compound & system & method & remark & Δγ$_{GB}$ (specific resistance change from the clean GB) [fΩ m²] & resistance-area product [fΩ m²] & mean electron reflection probability [%] & area-normalised Landauer conductance, G/A [×10¹⁵ S/m²] \\
\hline
Ru-decorated Σ3(112)/[1-10] STGB in fcc-Ir & substituting for Ir, 2.76 solute atoms per nm² & r²SCAN + Landauer transport & this method missed its lab check on pure metals' clean boundaries; the solute hardly binds there; the solute's site lies off the boundary plane; may not be converged & 0.024 & 0.598 & 54.5 & 0.9100 \\
Ta at the Σ3 (112)[1-10] symmetric tilt grain boundary (coherent twin) in bcc W & substituting for W, 8.13 solute atoms per nm² & r²SCAN + Landauer transport & this method missed its lab check on pure metals' clean boundaries; the solute hardly binds there; the solute's site lies off the boundary plane; may not be converged & 0.247 & 1.24 & 51.0 & 0.4104 \\
interstitial C at the Σ5 (310)[001] symmetric tilt grain boundary in θ-CuAl2 & 1.1 solute atoms per nm² & PBEsol + Landauer transport & the same calculation in r2SCAN missed its lab check on pure metals' clean boundaries; may include another fault beside the boundary; may not be converged & 0.224 & 0.672 & 39.1 & 0.5827 \\
Mn at the Σ7 (321)[-111] symmetric tilt grain boundary in bcc Mo & substituting for Mo, 5.38 solute atoms per nm² & PBEsol + Landauer transport & the same calculation in r2SCAN missed its lab check on pure metals' clean boundaries; the solute changed the boundary's structure; the functionals differ widely on the added resistance; what a magnetic solute adds depends strongly on the functional; the functionals differ on the solute's moment; may not be converged & 0.081 & 0.819 & 50.2 & 0.6131 \\
Co substituting for Ni at the (111) twin boundary in MnP-type NiSi & 2.63 solute atoms per nm² & r²SCAN + Landauer transport & this method missed its lab check on pure metals' clean boundaries; the solute hardly binds there; the solute's site lies off the boundary plane; may not be converged & 0.11 & 1.66 & 50.4 & 0.3037 \\
Mg at the Σ27 (115)[1-10] symmetric tilt grain boundary of fcc Cu & substituting for Cu, 3.01 solute atoms per nm² & PBEsol + Landauer transport & the same calculation in r2SCAN missed its lab check on pure metals' clean boundaries; may depend on the cell's size; may not be converged & 0.021 & 0.142 & 13.9 & 0.9755 \\
interstitial F at the Σ3 (112)[1-10] symmetric tilt grain boundary in L12 Al3Sc & 1.22 solute atoms per nm² & PBEsol + Landauer transport & the same calculation in r2SCAN missed its lab check on pure metals' clean boundaries; may not be converged & -0.010 & 1.73 & 49.3 & 0.2859 \\
Ru substituting for Co at the Σ3 (112)[1-10] symmetric tilt grain boundary in fluorite CoSi2 & 0.96 solute atoms per nm² & r²SCAN + Landauer transport & this method missed its lab check on pure metals' clean boundaries; may not be converged & 0.12 & 1.83 & 59.7 & 0.3265 \\